{"formula": "In2O3 (Ia-3) with La on 1.56% of the In sites (4.8×10²⁰ cm⁻³)", "case": "periodic array of neutral dopants, site beside 6 O, at the undoped r2SCAN lattice, a competing form, moved to the site beside 6 O, site symmetry -3", "xc": "r2SCAN", "remark": "not checked against measurements", "energy relative to the preferred form with site symmetry 2 [eV]": 0.04, "mean radius R1 of the first coordination shell of La [Å]": 2.375, "La off-centering distance [Å]": 0.00}